Q: What does r2SCAN give for HfTi6N7 (R-3)?
A: The volumetric mass density is 6.80 g cm⁻³, the E_compound − E_competing phases is 15 meV/atom, the E_coh is 6.78 eV/atom and the N(E_F) is 0.32 per eV per atom.

Task: estimate the r2SCAN result for monoclinic AlGa₂Fe₆ (Cm).
Answer: largest site-resolved magnetic moment 2.69 μ_B, net magnetization 1.56 T, absolute spin polarisation at the Fermi level 14 % and magnetic energy difference ΔE = E_other − E_FM (lowest-energy other order) 66 meV per magnetic atom